Simulation summary

adsorbed RuI<sub>3</sub> on Al-terminated RuAl(100) / detailed balance with unit sticking on optB88-vdW//rev-vdW-DF2 (remark: the same calculation in rev-vdW-DF2 missed its lab check on binding energies; some starts fell apart, so it may be short-lived) / log10 k<sub>des</sub> (s⁻¹) at 200 °C: -42.0 / log10 k<sub>des</sub> (s⁻¹) at 300 °C: -31.5 / log10 k<sub>des</sub> (s⁻¹) at 400 °C: -24.2